The band of the umbrella of CH3 bonded to N (one mode per cell) at the reacting site after the step (O)2Hf(NEtMe)2* + H2O → (O)2Hf(NEtMe)(OH)* + HNEtMe (earlier: Hf(NEtMe)4 binds at O-H and loses NEtMe as HNEtMe, then the grafted group loses NEtMe as HNEtMe to another O-H) on a-SiO₂ (4.1 OH/nm²) (1.5 nm² per periodic cell) was studied in PBEsol (remark: not checked against measurements; one small patch, and a learned potential made the glass; the product may have lower forms), where its IR intensity per cell from the dynamic dipole normal to the surface equals 0.0 km/mol.